Q: What does MACE-MPA-0 (machine-learned potential) give for tetragonal RuCo8 (space group I4/mmm)?
A: The B0 is 201 GPa.

Task: estimate the RPA@r²SCAN result for trigonal HfZrS3Te (space group P3m1).
Answer: E_f -1.57 eV atom⁻¹

Task: estimate the r2SCAN meta-GGA result for orthorhombic Cu3In2Sb (space group Amm2).
Answer: ρ 7.997 g/cm3, average nearest-neighbour interatomic distance 2.640 angstrom, a-axis length 4.208 angstrom, unit-cell edge length b 4.200 angstrom, length of lattice vector c 12.74 angstrom and average distance from the Sb site to its 8 nearest neighbors 2.860 angstrom

Task: estimate the DFT-LDA result for tetragonal Co4PdAl5 (space group P4/mmm) (remark: doubtful: it includes the strain energy of another functional's geometry).
Answer: E_f -0.71 eV atom⁻¹

Q: What does SevenNet-l3i5 (machine-learned potential) give for orthorhombic Ba2CdSb2 (space group Cmc2_1)?
A: The VRH shear modulus G is 8.19 GPa, the Hill Young's modulus EH is 21.81 GPa, the ν_VRH is 0.332, the polycrystalline P-wave velocity is 2.486 km/s, the transverse elastic wave velocity in the polycrystal is 1.247 km/s and the θD^el is 122.0 K.

Task: estimate the r²SCAN+rVV10 result for orthorhombic Mn5Al6 (space group Immm).
Answer: calculated bandgap energy 0.00 eV

Task: estimate the DFT (PBEsol) result for tetragonal Pd7Al (space group I4/mmm).
Answer: average volume per atom 14.4 Å³/atom

Task: estimate the PET-MAD-S 1.6 (machine-learned potential) result for hexagonal Hf3GaC2 (space group P6_3/mmc).
Answer: VRH shear modulus G 123.3 GPa, Hill Young's modulus EH 294.9 GPa, c11 328.1 GPa, c12 85.59 GPa, c13 78.15 GPa and c33 314.8 GPa

Q: What does LAK give for tetragonal SrPtGe3 (space group I4mm)?
A: The E_f is -0.57 eV atom⁻¹.

Task: estimate the r2SCAN meta-GGA result for Sr2Pt3Sb4 (space group P-4m2).
Answer: ρ 8.889 g/cm3, average nearest-neighbour interatomic distance 2.827 angstrom, a-axis length 4.652 angstrom, length of lattice vector c 10.77 angstrom and average distance from the Pt site to its 4 nearest neighbors 2.642 angstrom

Q: What does SevenNet-0 (machine-learned potential) give for tetragonal Ba3ScPt4 (space group P4/mmm)?
A: The average volume per atom is 26.0 Å³/atom.

Task: estimate the EAM (force field) result for CuPdTi2 (space group Pm) (remark: without LO-TO splitting).
Answer: highest Γ-point phonon frequency 272 cm-1